Computed values

Mg3MoO6 (magnesium molybdenum oxide) [R3, no. 146] by derived from a search for surface states (r2SCAN) (remark: a learned potential puts a cut that couldn't be used 0.43 J/m² lower) => fraction of the bulk semilocal band gap retained at the surface 53 %